Simulation summary

| crystal | symmetry | functional | calculated band gap [eV] |
|---|---|---|---|
| WNbS2Se2 | Cm | HISS+SOC | 0.00 |